First-principles data

## InGaZnO4 (amorphous), O atom (bonded to 2 In, 1 Ga and 1 Zn; 3.12 Å from the defect) at an O vacancy (charge 0; the missing O was bonded to 1 In, 1 Ga and 1 Zn; nearest metals Ga at 1.7 Å, Zn at 1.8 Å, In at 2.4 Å, Zn at 3.2 Å and In at 3.4 Å)
LAK on r2SCAN geometries results
remark: such values missed their lab check; a learned potential made the glass
quadrupole coupling C_Q of ¹⁷O: -2.66 MHz